Calculated properties

1. Ga3B4N4P3 in R3m: r2SCAN+rVV10 density of states within about 0.4 eV of the Fermi level 0.092 states/eV per atom
2. Al3Co4W in I4/mmm: LDA (remark: doubtful: it includes the strain energy of another functional's geometry) formation energy -0.46 eV per atom
3. NiPt7 in Fm-3m, uniaxial strain ε = -1% along [111]: r²SCAN density of states within about 0.2 eV of the Fermi level 1.402 states/eV per atom, spin polarisation near the Fermi level -32.02 %, largest spin moment on one atom 1.119 μB
4. CaSr2AsPO8 in R3m: r²SCAN lattice constant a 5.463 Å, lattice constant c 19.70 Å, density 4.396 g/cm³, mean distance to the nearest neighbour 1.796 Å